Computed values

1. InBNAs (R3m, rhombohedral), keeping the InBNP lattice: DFT-PBEsol elastic constant C44 37.08 GPa
2. Al4PAs3 (I-42m, tetragonal): GFN1-xTB (tight binding) elastic constant C44 41.78 GPa, Poisson's ratio (Hill average) 0.305, Vickers hardness (empirical estimate) 4.637 GPa, longitudinal speed of sound in a polycrystal 5.587 km/s, transverse speed of sound in a polycrystal 2.961 km/s, elastic Debye temperature 354.0 K